[r²SCAN] AuIn₃O₆ in P1̄, gold-197 Mössbauer spectra: quadrupole splitting (Au) = 1.10 mm/s, field gradient Vzz (Au) = 9.46 ×10²¹ V/m², field gradient's asymmetry (Au) = 0.76
[r²SCAN] MgIrF6 in R-3, 193Ir Mössbauer spectrum: quadrupole splitting (Ir) = 7.00 mm/s, field gradient Vzz (Ir) = 45.4 ×10²¹ V/m², field gradient's asymmetry (Ir) = 0.00
[r²SCAN] ScIrAl in Pnma, iridium-193 Mössbauer spectra: quadrupole splitting (Ir) = 3.46 mm/s, field gradient Vzz (Ir) = 22.1 ×10²¹ V/m², field gradient's asymmetry (Ir) = 0.28
[r²SCAN] Ti₄Rh₃Ir in P4/mmm, iridium-193 Mössbauer spectra: quadrupole splitting (Ir) = 0.04 mm/s
[r²SCAN] CuIrS₄ in P2₁/c, iridium-193 Mössbauer spectra: quadrupole splitting (Ir) = -0.95 mm/s, field gradient Vzz (Ir) = -5.53 ×10²¹ V/m², field gradient's asymmetry (Ir) = 0.85
[r²SCAN] SrAuGe in Pmmm, gold-197 Mössbauer spectra: quadrupole splitting (Au) = 4.70 mm/s, field gradient Vzz (Au) = 44.0 ×10²¹ V/m², field gradient's asymmetry (Au) = 0.22
[r²SCAN] SrIrIn6 in Pmma, 193Ir Mössbauer spectrum: quadrupole splitting (Ir) = -0.86 mm/s, field gradient Vzz (Ir) = -5.19 ×10²¹ V/m², field gradient's asymmetry (Ir) = 0.69
[r²SCAN] Cr2IrPt in Pmm2, 193Ir Mössbauer spectrum: quadrupole splitting (Ir) = -1.45 mm/s, field gradient Vzz (Ir) = -9.04 ×10²¹ V/m², field gradient's asymmetry (Ir) = 0.52
[r²SCAN] Gd₂Ir₂Be in Immm, iridium-193 Mössbauer spectra: quadrupole splitting (Ir) = -6.50 mm/s, field gradient Vzz (Ir) = -40.4 ×10²¹ V/m², field gradient's asymmetry (Ir) = 0.51
[r²SCAN] MnNiIrGa in I4̄m2, iridium-193 Mössbauer spectra: quadrupole splitting (Ir) = 1.67 mm/s, field gradient Vzz (Ir) = 10.8 ×10²¹ V/m², field gradient's asymmetry (Ir) = 0.00
[r²SCAN] La₅Ir₂Sb in I4/mcm, iridium-193 Mössbauer spectra: quadrupole splitting (Ir) = 0.91 mm/s, field gradient Vzz (Ir) = 5.15 ×10²¹ V/m², field gradient's asymmetry (Ir) = 0.97
[r²SCAN] SrLaAuS₃ in Cmcm, gold-197 Mössbauer spectra: quadrupole splitting (Au) = 1.40 mm/s, field gradient Vzz (Au) = 11.4 ×10²¹ V/m², field gradient's asymmetry (Au) = 0.99